| Crystal | Space group | Method | Theoretical band gap [eV] |
|---|---|---|---|
| intermetallic Hf3Cu | P4/mmm, #123 | DFT (r2SCAN) | 0.0 |